Task: estimate the HSE result for a Re dopant on an Al site (ReAl) in AlN.
Answer: nearest-neighbor Re-N distance (charge state +1) 1.91 Å, displacement of Re from the lattice site in charge state +1 0.28 Å, nearest-neighbor Re-N distance (charge state 0) 1.99 Å, displacement of Re from the lattice site in charge state 0 0.40 Å, nearest-neighbor Re-N distance (charge state -1) 2.09 Å and displacement of Re from the lattice site in charge state -1 0.14 Å